DFT results

gaseous Mo(PF3)5, name: pentakis(trifluorophosphine)molybdenum by ωB97M-V//ωB97X-D3(BJ) (remark: not checked against measurements) → vertical ionization potential 9.00 eV, ionization energy (adiabatic) 8.26 eV, EA_vert 2.15 eV, adiabatic electron affinity EA_ad 2.63 eV, vertical detachment energy (VDE) of the anion 3.16 eV
surface reaction RhCl(ads) + H(ads) → Rh(ads) + HCl(ads) on Rh(111) by rev-vdW-DF2 (remark: this method missed its lab check; only an estimate, as no saddle converged) → activation barrier with respect to the separately adsorbed reactants 1.55 eV
the gas-phase ion-pair formation e⁻ + SnCl2I2 → SnCl2I⁺ + I⁻ + e⁻ by ωB97M-V//ωB97X-D3(BJ) (remark: not checked against measurements) → 0 K thermochemical limit for the reaction 7.65 eV
molybdenum interstitial in amorphous Cu50Zr50, seeded in the largest open-volume sites and relaxed, site-averaged by PBEsol on r2SCAN geometries (remark: not checked against measurements; a learned potential made the glass) → solution energy referenced to bulk Mo 0.75 eV, saddle-point solution energy of the lowest-barrier hop vs. bulk Mo 1.74 eV
gas-phase reaction YI3 + H2O → YI2(OH) + HI by PBE0-D3(BJ) → magnitude of the imaginary vibrational frequency at the first-order saddle point 148 cm-1, O-H distance of the breaking bond at the TS 2.172 angstrom, Y-I distance of the breaking bond at the TS 3.179 angstrom, transition-state I-H bond length (bond being formed) 1.637 angstrom, transition-state Y-O bond length (bond being formed) 1.998 angstrom
a-SiO2 (4.1 OH/nm²), reaction O-H* + RuCpEt(CO)2 → O-Ru(C5H5)(CO)2* + C2H6 (RuCpEt(CO)2 = dicarbonyl(cyclopentadienyl)(ethyl)ruthenium) at a full inhibitor layer of (dimethylamino)trimethylsilane (bound by SiMe3(NMe2) + H* → SiC3H9* + C2H7N; 2.8 per nm²), less one molecule per cell,, 1.45 nm² supercell by optB88-vdW//r2SCAN+rVV10 (remark: not checked against measurements; one patch of a glass that a learned potential made; the slab has a lower form) → ΔE_rxn (separated reactants → adsorbed products) -0.46 eV, overall reaction energy, separated reactants to separated products -0.52 eV
a-Ta2O5 (4.7 OH/nm²), reaction O-H* + Hf(MeCp)2Me2 → O-Hf(MeCp)2Me* + CH4 (Hf(MeCp)2Me2 = dimethylbis(methylcyclopentadienyl)hafnium), cell footprint 1.27 nm², gas pressure set to 10 Pa by transition-state theory on HSE06-D3(BJ)//r2SCAN+rVV10 (remark: not checked against measurements; one patch of a glass that a learned potential made; the slab has a lower form) → Ea for desorption of the gaseous product (Arrhenius, 250 °C) 0.17 eV, base-10 logarithm of the product desorption rate constant in s⁻¹ at 250 °C 11.6
gas-phase protolysis Ir(MeCp)(cod) + CH3OH → Ir(CH3O)(cod) + MeCpH, MeCpH: 1-methylcyclopentadiene, cod: 1,5-cyclooctadiene by ωB97X-D3(BJ) → length of the newly formed Ir–O bond in the first product 1.93 angstrom, Mayer bond order (MBO) of the newly formed Ir–O bond in the first product 0.77, Hirshfeld charge q(Ir) in the first product 0.30 e, d(H–C) of the new bond in the second product 1.11 angstrom, H–C Mayer bond order in the second product (new bond) 0.92
hexagonal GaN, Fe-for-Ga substitution, charge -1, spin 2, about Cs symmetry, nucleus: Ga with 4 N at 1.90 to 1.96 Å, 3.19 Å from the atom with the most spin, mean of 2 alike by PBEsol on HSE06 geometries (remark: not a gapped ground state in this method) → e²qQ/h for ⁶⁹Ga -12.1 MHz, atomic spin population (Voronoi partitioning) 0.009 electrons
polar orthorhombic (Pca21) HfO2, (101) film at +1% biaxial strain, single domain, axis 1 the long one and 3 along the polarization as counted from fluorite by r2SCAN+rVV10 (remark: not checked against measurements) → effective thin-film piezoelectric coefficient d33,f (substrate-clamped, along the surface normal) -2.85 pm/V
amorphous ternary oxide containing gallium and zinc in a mole ratio of 1 to 5, Zn atom (with a share of the trapped electrons; neighbours O at 1.95 and 1.96 Å; H at 2.00 Å; nearest metal Zn at 2.46 Å; 1.44 Å from the defect) at an O vacancy holding one H (charge -1; as H on metal; the missing O was bonded to 4 Zn; nearest metals Zn at 1.4 Å, Zn at 1.6 Å, Zn at 1.8 Å, Zn at 2.2 Å and Zn at 3.6 Å) by r2SCAN meta-GGA (remark: a learned potential made the glass; metals trap two of the electrons, and in HSE06 such forms are almost never as stable as charge +1) → increase in s-electron count within the atomic sphere relative to the same atom without the defect 0.10
RuO(Me-amd)* decomposition to RuO* and Me-amd* on Ru(10-15), Me-amd: N,N'-dimethylacetamidinate by rev-vdW-DF2 (remark: this method missed its lab check; the barrier may be too low, as DFT didn't follow the whole path) → transition-state energy relative to the adsorbed reactant 0.77 eV